Simulation summary

Task: estimate the LDA+U result for cubic LiAg₃HfSe₄ (space group P4̄3m, No. 215).
Answer: electron band mass 0.22 m0

Task: estimate the vdW-DF-cx result for YPdAl5 (space group P4/mmm) (on the lattice of YNiAl5).
Answer: theoretical VBM–CBM gap 0.0 eV

Q: What does PET-OMat-S (machine-learned potential) give for hexagonal RbYS₂ (space group P6₃/mmc, No. 194) (+2.25% biaxial strain in the (10-10) plane, other dimensions held)?
A: The strain energy is 8.172 meV/atom and the mean biaxial stress (tension positive) is 2.003 GPa.

Q: What does GGA-PBEsol give for Hf2V2CN2 (space group Imm2)?
A: The Debye temperature (elastic) is 524.0 K.

Q: What does SCAN give for tetragonal ZnPd₅As (space group P4/mmm, No. 123) (remark: doubtful: it includes the strain energy of another functional's geometry)?
A: The E_f is -0.5 eV/atom.

Q: What does DSH give for monoclinic Mg₃CdHg₂Se₆ (space group C2/m, No. 12)?
A: The theoretical VBM–CBM gap is 2.1 eV.

Task: estimate the M06-2X result for orthorhombic CdZn₂S₃ (space group Imm2, No. 44).
Answer: theoretical E_g (direct) 5.420 eV

Q: What does PBEsol+SOC give for Ti3Mn2Fe (space group P4/mmm) (-1.5% biaxial strain in the (001) plane) (remark: doubtful)?
A: The magnetic moment is 0.1 Bohr magnetons per atom.